First-principles data

1. glassy In₂O₃, In atom (neighbours O at 2.09, 2.19, 2.21, 2.22 and 2.29 Å; H at 1.87 Å; nearest metal In at 3.02 Å; 1.87 Å from the defect) at an O vacancy with one H 2.6 Å away (charge -1; as H on metal; the missing O was bonded to 4 In; the metals nearest to the vacant site are In at 1.8 Å, In at 2.1 Å, In at 2.3 Å, In at 3.0 Å and In at 3.9 Å): DFT (r2SCAN) (remark: not checked against measurements; a learned potential made the glass; it may ionize in a larger cell; metals trap two of the electrons, and in HSE06 such forms are almost never as stable as charge +1; without the cell's charged background, about 0.2 eV higher per unit of positive charge; with the core hole its sign may differ) initial-state In 1s binding-energy shift (relative to its element's mean in the defect-free film) -0.07 eV, initial-state In 1s binding-energy shift (relative to the same atom without the defect) 0.00 eV
2. amorphous InGaZnO4 (cooled at 3 K/ps), In atom (bonded to 6 O; 3.01 Å from the defect) at interstitial H (charge +1; as a hydroxyl; nearest metals Zn at 2.3 Å, Zn at 2.4 Å, Zn at 2.5 Å, Ga at 2.6 Å and In at 2.9 Å): DFT (r2SCAN) (remark: not checked against measurements; a learned potential made the glass; includes a lasting rearrangement of the glass; without the cell's charged background, about 0.2 eV higher per unit of positive charge; with the core hole its sign may differ) initial-state In 1s binding-energy shift (relative to its element's mean in the defect-free film) -0.23 eV, initial-state In 1s binding-energy shift (relative to the same atom without the defect) -0.17 eV
3. amorphous In-Ga oxide (In:Ga = 2:1), In atom (bonded to 6 O; 3.26 Å from the defect) at an O vacancy with one H 4.1 Å away (charge -1; as H on metal; the missing O was bonded to 1 In and 2 Ga; the metals nearest to the vacant site are In at 1.6 Å, In at 1.6 Å, In at 2.9 Å, In at 3.2 Å and Ga at 3.5 Å): DFT (r2SCAN) (remark: not checked against measurements; a learned potential made the glass; metals trap two of the electrons, and in HSE06 such forms are almost never as stable as charge +1; without the cell's charged background, about 0.2 eV higher per unit of positive charge; with the core hole its sign may differ) initial-state In 1s binding-energy shift (relative to its element's mean in the defect-free film) 0.05 eV, initial-state In 1s binding-energy shift (relative to the same atom without the defect) -0.21 eV
4. amorphous In-Ga-Zn-O (In:Ga:Zn = 4:2:3), In atom (bonded to 5 O; 3.47 Å from the defect) at an O vacancy (charge +2; the missing O was bonded to 1 In, 1 Ga and 1 Zn; nearest metals In at 2.3 Å, Zn at 2.7 Å, Zn at 2.7 Å, Ga at 3.2 Å and Ga at 3.4 Å): DFT (r2SCAN) (remark: not checked against measurements; a learned potential made the glass; includes a lasting rearrangement of the glass; without the cell's charged background, about 0.2 eV higher per unit of positive charge; with the core hole its sign may differ) initial-state In 1s binding-energy shift (relative to its element's mean in the defect-free film) 0.15 eV, initial-state In 1s binding-energy shift (relative to the same atom without the defect) -0.04 eV
5. a-InZnO (In:Zn = 2:1), In atom (bonded to 6 O; 3.85 Å from the defect) at interstitial H (charge -1; as a hydroxyl; nearest metals In at 2.4 Å, In at 2.6 Å, Zn at 2.7 Å, Zn at 2.7 Å and In at 2.8 Å): DFT (r2SCAN) (remark: not checked against measurements; a learned potential made the glass; it may ionize in a larger cell; metals trap two of the electrons, and in HSE06 such forms are almost never as stable as charge +1; without the cell's charged background, about 0.2 eV higher per unit of positive charge; with the core hole its sign may differ) initial-state In 1s binding-energy shift (relative to its element's mean in the defect-free film) -0.67 eV, initial-state In 1s binding-energy shift (relative to the same atom without the defect) 0.04 eV
6. amorphous In-Ga oxide (In:Ga = 3:1), In atom (bonded to 6 O; 2.36 Å from the defect) at interstitial H (charge -1; as a hydroxyl; nearest metals In at 2.3 Å, In at 2.4 Å, In at 2.7 Å, In at 2.9 Å and In at 2.9 Å): DFT (r2SCAN) (remark: not checked against measurements; a learned potential made the glass; metals trap two of the electrons, and in HSE06 such forms are almost never as stable as charge +1; without the cell's charged background, about 0.2 eV higher per unit of positive charge; with the core hole its sign may differ) initial-state In 1s binding-energy shift (relative to its element's mean in the defect-free film) 0.06 eV, initial-state In 1s binding-energy shift (relative to the same atom without the defect) 0.03 eV
7. amorphous In-Ga-Zn oxide (In:Ga:Zn = 2:1:3), In atom (bonded to 6 O; 3.99 Å from the defect) at interstitial H (charge -1; as H on metal; nearest metals Zn at 1.6 Å, Zn at 1.7 Å, Ga at 2.5 Å, Zn at 2.5 Å and Ga at 3.0 Å): DFT (r2SCAN) (remark: not checked against measurements; a learned potential made the glass; usually not the lowest form at this charge; without the cell's charged background, about 0.2 eV higher per unit of positive charge; with the core hole its sign may differ) initial-state In 1s binding-energy shift (relative to its element's mean in the defect-free film) -0.23 eV, initial-state In 1s binding-energy shift (relative to the same atom without the defect) -0.05 eV
8. a-InZnO (In:Zn = 1:1), In atom (bonded to 4 O; 3.79 Å from the defect) at an O vacancy holding two H (charge +2; as one H on metal and a hydroxyl; the missing O was bonded to 3 In and 1 Zn; nearest metals Zn at 1.8 Å, In at 2.2 Å, In at 2.3 Å, In at 2.8 Å and In at 3.0 Å): DFT (r2SCAN) (remark: not checked against measurements; a learned potential made the glass; without the cell's charged background, about 0.2 eV higher per unit of positive charge; with the core hole its sign may differ) initial-state In 1s binding-energy shift (relative to its element's mean in the defect-free film) -0.01 eV, initial-state In 1s binding-energy shift (relative to the same atom without the defect) -0.01 eV